Simulation summary

According to ωB97M-V//ωB97X-D3(BJ), the gas-phase dissociative ionization e⁻ + AlMe2(OiPr) → AlMe2 + OiPr⁺ (rearranged) + 2 e⁻ (remark: not checked against measurements) has a thermochemical onset at 0 K of 10.70 eV.
According to PBE0-D3(BJ)//ωB97X-D3(BJ), the gas-phase dissociative electron attachment e⁻ + Bi(NMe2)3 → Bi(NMe2)2⁻ + NMe2 (remark: not checked against measurements) has a thermochemical onset at 0 K of 0.60 eV.
According to r2SCAN+rVV10, the band of the torsion of OH bonded to Ta (mixed with the Ta-O stretch of OH bonded to Ta; one mode per cell) on amorphous Ta$_2$O$_5$ surface with 4.7 OH groups per nm² (A$_{cell}$ = 1.3 nm²) (remark: not checked against measurements; one small patch, and a learned potential made the glass) has a per-cell infrared absorption intensity for light polarized normal to the surface of 6.3 km/mol.
According to r2SCAN meta-GGA, SrRu$_2$As$_2$ (space group I4/mmm) (structure optimized with r2SCAN) has a ballistic-limit conductance per cross-sectional area, current crossing the (001) plane of 0.296 ×10¹⁵ S/m², a ballistic-limit conductance per cross-sectional area, current crossing the (100) plane of 0.325 ×10¹⁵ S/m², a ballistic-limit conductance per cross-sectional area, current crossing the (110) plane of 0.315 ×10¹⁵ S/m², a ballistic-limit conductance per cross-sectional area, current crossing the (101) plane of 0.333 ×10¹⁵ S/m² and a ballistic-limit conductance per cross-sectional area, current crossing the (111) plane of 0.318 ×10¹⁵ S/m².
At the r2SCAN meta-GGA level, an O atom (bonded to 1 In, 1 Ga and 2 Zn; 3.37 Å from the defect) at interstitial H (charge -1; as a hydroxyl; nearest metals Ga at 2.3 Å, Zn at 2.5 Å, In at 2.7 Å, In at 2.8 Å and Zn at 2.8 Å) in amorphous oxide with a metal composition of In:Ga:Zn = 2:1:1 (remark: such values missed their lab check; a learned potential made the glass; it may ionize in a larger cell; metals trap two of the electrons, and in HSE06 such forms are almost never as stable as charge +1; includes a lasting rearrangement of the glass; the sign means little, as η is near 1) shows a ¹⁷O quadrupole coupling constant (C_Q) of 0.99 MHz and a quadrupolar asymmetry parameter η$_Q$ of 0.92.
At the HSE06 (partly with r2SCAN force constants) + T-matrix and Boltzmann transport level, carbon-site manganese in 4H-SiC (4H, C(k) site, charge state +2, 3 unpaired electrons, off-center Mn resembling an interstitial-vacancy pair, free-carrier scattering neglected, defect concentration 1×10²⁰ cm⁻³, directionally averaged) (remark: the same calculation in r2SCAN missed its lab check on dopants that give free carriers; the defect's scattering is probably a little low; leaves out scattering by the defect's spin or reorientation; from a small supercell, whose images affect the defect strongly) shows a lattice thermal conductivity κ$_L$ at 300 K for a boundary mean free path of 20 nm of 21.7 W/(m K), a lattice thermal conductivity κ$_L$ at 300 K for a boundary mean free path of 100 nm of 39.8 W/(m K) and a lattice thermal conductivity κ$_L$ at 300 K for a boundary mean free path of 1000 nm of 63.8 W/(m K).
According to rev-vdW-DF2, the reaction Ir(EtCp)(chd)* → Ir(cyclo[C(CHCH3)CHCHCHCH])(chd)* + H* on Ir(111) precovered with 7.4 O per nm² (1.61 nm² cell, chd: 1,3-cyclohexadiene) (remark: the barrier may be too high, as the path starts above the reactants' lowest state) has a breaking C-H bond distance at the TS of 1.85 angstrom, a magnitude of the imaginary frequency at the transition state in the rigid-slab approximation of 184 cm⁻¹, a net QTAIM charge on the adsorbate in the transition state of 0.46 e and a zero-point energy contribution to the forward activation barrier of -0.16 eV.
At the HISS level, substitutional F at the O site in low-density amorphous InGaZnO$_4$ (ρ = 4.75 g/cm³) (O site, original bond lengths 2.06 Å (Zn), 2.07 Å (In), 2.09 Å (In)) (remark: a learned potential made the glass; not checked against measurements; one site in one model) shows a reaction energy for filling the oxygen vacancy with ½F$_2$ (charge state 0 → +1, Fermi level at the CBM, negative if favorable) of -3.28 eV and a reaction energy for filling the oxygen vacancy with ½F$_2$ (charge state +2 → +1, Fermi level at the CBM, negative if favorable) of -5.02 eV.